{"compound": "triclinic O3 V1 Zn1(001)", "space_group": "P-1", "system": "15.0 Å film", "method": "PBEsol", "electron affinity (EA) [eV]": 4.53}
{"compound": "tetragonal Cd1 Fr1 P1(100)", "space_group": "P4/nmm", "system": "9.0 Å film", "method": "PBEsol", "electron affinity (EA) [eV]": 2.68}
{"compound": "monoclinic As1 Cs1 Cu1(010)", "space_group": "C2/m", "system": "4.1 Å film", "method": "N12", "electron affinity (EA) [eV]": 2.47}
{"compound": "tetragonal As4 Si1 Sn1 Zn2(100)", "space_group": "I-42m", "system": "8.5 Å film", "method": "HSE06", "electron affinity (EA) [eV]": 4.67}
{"compound": "orthorhombic Bi1 O3 Rh1(001)", "space_group": "Pnma", "system": "8.0 Å film", "method": "PBEsol", "electron affinity (EA) [eV]": 4.03}
{"compound": "monoclinic Se6 Te1 Ti2", "space_group": "C2/m", "system": "sheet, 2 layers", "method": "MS-B86bl", "electron affinity (EA) [eV]": 4.99}
{"compound": "Pb4CdS5", "space_group": "Immm", "system": "(001) surface, 10.3 Å film", "method": "r²SCAN", "electron affinity (EA) [eV]": 4.27}
{"compound": "monoclinic Al2 Ga2 N1 P3(010)", "space_group": "Cm", "system": "5.5 Å film", "method": "HISS", "electron affinity (EA) [eV]": 4.46}
{"compound": "monoclinic Al4 As1 Ga1 P4(010)", "space_group": "Cm", "system": "7.8 Å film", "method": "HSEsol", "electron affinity (EA) [eV]": 4.16}
{"compound": "orthorhombic Ag2 Ge1 S1 Te2(010)", "space_group": "Cmc21", "system": "7.3 Å film", "method": "PBEsol", "electron affinity (EA) [eV]": 4.61}
{"compound": "monoclinic Br6 Na3 V1(100)", "space_group": "C2", "system": "6.7 Å film", "method": "PBEsol", "remark": "doubtful: the cells may differ in a second way, such as a distortion that only some of them made, so their differences needn't come from the stated change", "electron affinity (EA) [eV]": 5.05}
{"compound": "orthorhombic ordered Cd0.5Zn0.5O(100)", "space_group": "Pna21", "system": "5.9 Å film", "method": "optPBE-vdW", "electron affinity (EA) [eV]": 4.90}
{"compound": "anatase TiO2", "space_group": "I41/amd", "system": "(101) surface, 14.0 Å film", "method": "PBEsol", "electron affinity (EA) [eV]": 5.08, "experiment": "TiO2 (anatase, I41/amd): electron affinity 3.9 eV"}
{"compound": "monoclinic Bi1 Os1 Se1(010)", "space_group": "P21/c", "system": "16.0 Å film", "method": "rev-vdW-DF2", "electron affinity (EA) [eV]": 4.46}
{"compound": "As1 Rh1 Te1", "system": "(001) film, about 12 Å thick, with P for the outermost As", "method": "HISS", "electron affinity (EA) [eV]": 4.62}
{"compound": "rhombohedral As2 Hf1 Mg1(11-20)", "space_group": "R3m", "system": "7.6 Å film", "method": "r²SCAN", "electron affinity (EA) [eV]": 4.16}
{"compound": "monoclinic ordered Mg0.5Cd0.5S(010)", "space_group": "Cm", "system": "10.2 Å film", "method": "revTPSS", "electron affinity (EA) [eV]": 3.65}
{"compound": "B1 Br1 Mg2 N2", "system": "(010) film, about 10 Å thick, with P for the outermost B", "method": "HSE06", "electron affinity (EA) [eV]": 2.64}
{"compound": "monoclinic Hf1 S1 Se1", "space_group": "C2/m", "system": "sheet, 5 layers", "method": "mTASK", "electron affinity (EA) [eV]": 4.61}
{"compound": "trigonal Cl6 Cs1 Pb1 Tl1(11-20)", "space_group": "P312", "system": "14.4 Å film", "method": "PBEsol", "electron affinity (EA) [eV]": 4.89}
{"compound": "rhombohedral As1 F6 K1(11-20)", "space_group": "R-3m", "system": "3.7 Å film", "method": "PBEsol", "electron affinity (EA) [eV]": 3.49}
{"compound": "monoclinic Ag1 Br2 I1(100)", "space_group": "C2/m", "system": "3.7 Å film", "method": "r²SCAN", "electron affinity (EA) [eV]": 4.53}
{"compound": "monoclinic Au1 O1 P2 Y2(110)", "space_group": "C2/m", "system": "11.5 Å film", "method": "r²SCAN", "electron affinity (EA) [eV]": 2.98}
{"compound": "orthorhombic ordered InP0.25As0.75(100)", "space_group": "Pmn21", "system": "4.3 Å film", "method": "HISS", "electron affinity (EA) [eV]": 3.40}